r2SCAN gives orthorhombic iron orthosilicate (Fe2SiO4) in Pnma a ΔHf of -2.01 eV atom⁻¹. Experiment gives Fe2SiO4 (Pnma) a formation enthalpy of -1479.9 kJ/mol (fayalite, 298 K). r2SCAN gives rhombohedral Cu3VSe3S in R3m a ΔHf of -0.62 eV atom⁻¹. r2SCAN gives wolframite-type ScNbO4 in P2/c a ΔHf of -3.36 eV atom⁻¹. r²SCAN+rVV10 gives tetragonal Ca2CdZn2Se5 in I-4m2 a ΔHf of -1.22 eV atom⁻¹. r2SCAN gives trigonal SrFe2O6 in P-31m a ΔHf of -1.78 eV atom⁻¹. r2SCAN predicts that tetragonal HoCo2Si2 in I4/mmm has a ΔHf of -0.78 eV atom⁻¹. r2SCAN gives tetragonal TiFe2Al5 in I4/mmm (without spin polarization) a ΔHf of -0.25 eV atom⁻¹. r2SCAN predicts that cubic ReGe53 in F-43m has a ΔHf of 0.06 eV atom⁻¹. rev-vdW-DF2 gives orthorhombic ScGeTe4 in Cmc2_1 a ΔHf of -0.51 eV atom⁻¹. r2SCAN predicts that cubic PuIn7 in Fm-3m has a ΔHf of -0.19 eV atom⁻¹. r²SCAN+rVV10 gives triclinic MoGa15Ge4Sb8Te4 in P1 a ΔHf of -0.12 eV atom⁻¹. r2SCAN predicts that tetragonal Fe6Ga2N in P4/mmm has a ΔHf of -0.11 eV atom⁻¹.